Computed values

## W in Im-3m, Cl randomly substituted for W, 6.0 per 100 lattice sites, atoms at rest, averaged over directions
PBEsol + Kubo-Greenwood results
remark: spin-orbit coupling, which is left out, would probably raise it; many defects may have changed form on relaxing
ρ_res: 66.0 uOhm cm
specific residual resistivity of the defects ρ0/c: 11 μΩ cm per % of sites